DFT results

Q: What does DFT-r2SCAN give for tetragonal TiTa2Ge2 (P4/mbm)?
A: The mean atomic volume is 16.2 Å3/atom.

Task: estimate the MACE-MPA-0 (machine-learned potential) result for monoclinic ordered Zn0.5Hg0.5Te0.125S0.125Se0.75 (Pm).
Answer: mean atomic volume 27.4 Å3/atom